First-principles data

PET-MAD, on structures that it relaxed and DFT didn't run on Cu1 Ge1 La1 O1 [P4/nmm], (102) face (remark: on (102), nearest to O) finished: dissociative adsorption barrier of gas-phase NH₃ (MLIP, on MLIP-relaxed structures) = 0.16 eV, energy barrier for NH₃(ads) dissociation from a machine learning force field (MLFF), with structures optimised by the same model = 0.93 eV, transition-state energy for NH₃ dissociation (MLIP energies and geometries) = 0.16 eV
PET-MAD, on structures that it relaxed and DFT didn't run on Ba4 Ge1 O1 [Cmcm], (100) face (remark: on (100), N next to Ba, H to Ba and Ge) finished: dissociative adsorption barrier of gas-phase NH₃ (MLIP, on MLIP-relaxed structures) = 0.08 eV, energy barrier for NH₃(ads) dissociation from a machine learning force field (MLFF), with structures optimised by the same model = 0.65 eV, transition-state energy for NH₃ dissociation (MLIP energies and geometries) = 0.08 eV, MLIP energy of adjacent coadsorbed NH₃ fragments (MLIP-relaxed structures) = -1.40 eV